First-principles data

gaseous CoF2, name: cobalt difluoride
functional: binary-encounter-Bethe (BEB) theory on Hartree-Fock orbitals with an ωB97M-V threshold
remark: not checked against measurements; Hartree-Fock's electronic state may differ from DFT's
rate coefficient for ionization by electron impact (Maxwell–Boltzmann distribution, k_BT_e = 2 eV): 2.3e-17 m³/s
rate coefficient for ionization by electron impact (Maxwell–Boltzmann distribution, k_BT_e = 3 eV): 2.9e-16 m³/s
rate coefficient for ionization by electron impact (Maxwell–Boltzmann distribution, k_BT_e = 5 eV): 2.8e-15 m³/s
rate coefficient for ionization by electron impact (Maxwell–Boltzmann distribution, k_BT_e = 10 eV): 2.1e-14 m³/s

aluminum in Fm-3m, free-standing 1.15 nm thick (111) film, 5-atomic-layer-thick film
functional: r2SCAN
DOS at EF: 0.405 states/(eV atom)

pair of neutral Be and Sr atoms in vacuum, lowest-energy state found, μ > 0 for Sr(δ+) polarity
functional: scalar-relativistic r2SCAN
electric dipole moment at an internuclear distance of 0.1 Å: 0.57 D
electric dipole moment at an internuclear distance of 0.125 Å: 0.46 D
electric dipole moment at an internuclear distance of 0.15 Å: 0.39 D
electric dipole moment at an internuclear distance of 0.2 Å: 0.39 D
electric dipole moment at an internuclear distance of 0.25 Å: 0.48 D
electric dipole moment at an internuclear distance of 0.3 Å: 0.41 D

freestanding (111)-oriented ZrO2 thin film 5 cation layers thick, cut from the ferroelectric orthorhombic Pca2_1 phase, P ∥ c, 2 H2O(ads) per face, 46 Å² cell
functional: LDA on r2SCAN+rVV10 geometries
remark: not checked against measurements; it may have no barrier to the lower form; sensitive to the arrangement of H; only metastable
difference in vacuum energy level, positively poled face minus negatively poled face: -1.16 eV

amorphous HfF4, reaction Hf(HCOO)4* → Hf vacancy + Hf(HCOO)4(g) at a top Hf atom (originally bonded to 6 F), A = 1.39 nm² per surface cell
functional: HSE06-D3(BJ)//r2SCAN+rVV10
remark: not checked against measurements; one site of one small amorphous model
energy cost of releasing the etch product from the surface into the gas phase: 3.87 eV

α-AlF3(01-12) + 1 AlF3, ligand transfer F* + AlCl2(CH3) → Cl* + AlFCl(CH3), which hands Cl to the added Al atom (originally bonded to 5 F), A = 1.92 nm² per surface cell
functional: ωB97M-V//r2SCAN+rVV10
remark: r2SCAN+rVV10 missed its lab check on barriers; a higher saddle may lie on the way; a lower path may exist; the barrier may be largely the molecule's release from another site
reaction barrier with respect to the adsorbed reactant: 2.91 eV
transition-state energy vs. reactants at infinite separation: 0.18 eV
reverse barrier from the adsorbed products: 1.74 eV
maximum energy climb along the path through desorption, from any state to a later one: 3.00 eV

amorphous InGaZnO4 (cooled at 3 K/ps), Zn atom (neighbours O at 1.89, 1.98, 2.05 and 2.13 Å; nearest metal In at 2.83 Å; 2.56 Å from the defect) at interstitial H (charge 0; as H on metal; nearest metals Zn at 1.8 Å, Ga at 2.2 Å, Zn at 2.4 Å, Zn at 2.6 Å and Ga at 2.7 Å)
functional: LAK on r2SCAN geometries
remark: a learned potential made the glass; the isotropic part lacks core polarization; this form is never the stable one in HSE06
⁶⁷Zn isotropic hyperfine parameter A_iso: -13.0 MHz
principal value of A(⁶⁷Zn) with the smallest magnitude: -12.5 MHz
⁶⁷Zn hyperfine tensor eigenvalue of second-largest magnitude: -13.0 MHz
⁶⁷Zn hyperfine tensor eigenvalue of greatest magnitude: -13.4 MHz

atomic N coadsorbed with 5.9 preadsorbed NH per nm² on Ru(0001), lateral cell area: 1.02 nm²
functional: RPBE//rev-vdW-DF2
remark: the same calculation in rev-vdW-DF2 missed its lab check on clean surfaces
ΔEf [NH3(g)/H2(g) reference]: 0.46 eV
E_ads − E_ads(clean surface), positive if weaker: 0.40 eV

uncharged aqueous species [Ag(NH2OH)(OH)], linear, singlet, ligand bound by 1 amine N, protonated at O on N; ligand, in any protonation state: hydroxylamine
functional: B3LYP-D4/C-PCM with no outer waters
Ag–N_amine bond distance: 2.152 Å
Ag–O(hydroxide) bond distance: 2.068 Å

Ga(CHN4)(H2O)5²⁺ (aq), octahedral, singlet, ligand bound by 1 ring N; ligand, in any protonation state: tetrazolate
functional: ωB97M-V/SMD//B3LYP-D4 with no outer waters
HOMO energy: -10.876 eV
ε_LUMO (orbital may be diffuse): 0.224 eV
implicit-solvent free energy of solvation: -1084.8 kJ/mol
magnitude of the dipole moment with the center of mass as origin: 23.84 D

Ge-O bond-breaking step in wet etching of GeO2 (modeled by the GeCl2(OH)-OGeH3 cluster) by liquid water, 3 additional explicit water molecules, pure water, associative mechanism
functional: LC-ωPBE-D3(BJ)/SMD//B3LYP-D4
remark: this method missed its lab check
Gibbs free energy of the fourth transition state (Ge-O bond cleavage) relative to the separated reactants at 25 °C: 33.6 kJ/mol
G(product complex) − G(separated reactants) at 25 °C: 17.4 kJ/mol

amorphous indium gallium oxide with an atomic In:Ga ratio of 1:1, In atom (with a share of the trapped electrons; neighbours O at 2.02, 2.16, 2.38 and 2.53 Å; nearest metal In at 2.94 Å; 1.75 Å from the defect) at an O vacancy (charge 0; the missing O was bonded to 4 In; nearest metals In at 1.7 Å, In at 2.1 Å, In at 2.5 Å, In at 2.6 Å and Ga at 3.8 Å)
functional: LAK on r2SCAN geometries
remark: such values missed their lab check, which had only other elements; a learned potential made the glass; includes a lasting rearrangement of the glass
¹¹⁵In quadrupole coupling C_Q (eQV_zz/h): -411 MHz
electric-field-gradient (EFG) asymmetry η: 0.44

gas-phase dissociative ionization e⁻ + SnMe2I2 → SnMe2I + I⁺ + 2 e⁻
functional: ωB97M-V//ωB97X-D3(BJ)
remark: not checked against measurements
reaction threshold energy from thermochemistry at 0 K: 13.06 eV

bare NiAl(110), surface Ni atom (bonded to 6 Al and 4 Ni, and to O of the adsorbate; 0.2 Å below the adsorbate-free surface's top heavy atom; one of 2 alike) beside reacted O2 (split into 2 × O (on Al and Ni)), coverage 1.08 per nm²
functional: r2SCAN on r2SCAN+rVV10 geometries
remark: other products may be lower
atoms-in-molecules (AIM) charge on Ni in the ground state: -1.19 e
atoms-in-molecules (AIM) charge on Ni with the core vacancy present and its charge counted: -0.57 e

H-terminated InP(001)-(2×2), neutral Ga atom on In's site, every dimer bearing a single H, lateral cell area of 1.39 nm²
functional: ωB97M-V//r2SCAN+rVV10
remark: r2SCAN+rVV10 missed its lab check
segregation energy from the tenth atomic layer to the second atomic layer (negative if favourable): 0.06 eV
segregation energy from the tenth atomic layer to the fourth atomic layer (negative if favourable): -0.20 eV
segregation energy from the tenth atomic layer to the sixth atomic layer (negative if favourable): 0.00 eV
segregation energy from the tenth atomic layer to the eighth atomic layer (negative if favourable): -0.06 eV

gas-phase oxidative addition WCp2 + CH3OH → WH(CH3O)Cp2
functional: transition-state theory with Eckart tunneling on PBE0-D3(BJ)//ωB97X-D3(BJ)
remark: the same calculation in ωB97M-V missed its lab check on rates; needs a change of spin, so may be far slower; may be far slower at low pressure; strong spin-orbit coupling is left out
log10 of the high-pressure-limit rate constant (cm³ molecule⁻¹ s⁻¹) for the singlet pathway at 100 °C: -18.2
log10 of the high-pressure-limit rate constant (cm³ molecule⁻¹ s⁻¹) for the singlet pathway at 200 °C: -17.6
log10 of the high-pressure-limit rate constant (cm³ molecule⁻¹ s⁻¹) for the singlet pathway at 300 °C: -17.2
log10 of the high-pressure-limit rate constant (cm³ molecule⁻¹ s⁻¹) for the singlet pathway at 400 °C: -16.8